First-principles data

formula	space group	system	method	remark	result	experiment
Si₅C₃Ge₂	I4̄m2	-	r²SCAN	-	ΔHf 0.18 eV/atom	-
Mg2Cd4ZnS7	R3m	-	GGA-PBEsol	-	hole effective mass mh* harmonically averaged over directions 0.481 m₀; arithmetic mean of the Voigt and Reuss shear moduli 18.88 GPa; Young's modulus (Voigt–Reuss–Hill average) 51.39 GPa; elastic tensor component C11 91.89 GPa; elastic tensor component C12 47.90 GPa	-
CsRb₂LuI₆	R3	-	DD-RSH-CAM	-	calculated direct gap Eg,dir 6.546 eV	-
CsLi2P	Pmmn	-	GGA-PBEsol	-	lowest Γ-point phonon frequency excluding acoustic modes (imaginary reported as negative) 33.75 1/cm	-
Nb2WZn	P4/mmm	-	r²SCAN	-	calculated energy gap 0.00 eV	-
La₂PtCuGe₂	P6̄m2	-	PET-OMat-S (machine-learned potential)	-	cell volume per atom 22.7 Å^3/atom	-
Rb₂YScSe₄	P2/m	-	r2SCANh	-	calculated energy gap 2.56 eV	-
Pd₃SeS₅	R3	-	r2SCAN+D3(BJ)	-	ΔHf -0.32 eV/atom	-
Ga3AlN2P2	R3m	-	r2SCAN+rVV10	-	calculated energy gap 0.00 eV	-
Ba₂PdCu	R3m	-	GGA-PBEsol	without LO-TO splitting	highest-frequency Γ mode without LO–TO splitting 170 1/cm	-
ScIn₂AlN₄	R3̄m	under biaxial strain of +2.4% in the (0001) plane	PET-OMat-S (machine-learned potential)	-	cell volume per atom 12.0 Å^3/atom	-
CaLuGaSi	Amm2	keeping the CaLaGaSi lattice	HSE03	-	average DOS within approximately ±0.2 eV of the Fermi level 0.527 states/eV per atom	-
ZrTi₂AgN	P4/mmm	-	LDA	-	average DOS within approximately ±0.2 eV of the Fermi level 0.906 states/eV per atom; arithmetic mean of the Voigt and Reuss shear moduli 88.19 GPa; Young's modulus (Voigt–Reuss–Hill average) 228.3 GPa; elastic tensor component C11 333.4 GPa; elastic tensor component C12 125.7 GPa; elastic tensor component C13 94.77 GPa	-
BaRh₂GeAs	Fmm2	-	PET-OMAD-S (machine-learned potential)	-	cell volume per atom 20.8 Å^3/atom	-
Y₂PtCu	Amm2	-	HSE06	-	average DOS within approximately ±0.2 eV of the Fermi level 0.517 states/eV per atom; average band velocity magnitude at EF 5.145 10⁵ m/s	-
L12-ordered CoPt₃	-	-	r²SCAN	-	average DOS within approximately ±0.4 eV of the Fermi level 0.782 states/eV per atom; spin polarization around the Fermi energy -18.83 %; max. atomic spin moment ms 2.268 μ_B	ordered moment = 1.64 μB (Cu3Au type, for Co, atomically ordered)